Calculated properties

Calculations on the (10-1) face of monoclinic CaLaCrWO6 [Pc] (top layer half a layer of O, then 2 O, O, CaLaCrW, O and 2 O and, on the other side, top layer half a layer of O, then O, CaLaCrW, O, 2 O and 2 O) with r2SCAN+U yield a mean surface energy of 1.43 J/m², an empty surface states below conduction bottom of 0.58 eV and a mean tensile surface stress averaged over directions of 0.1 N/m.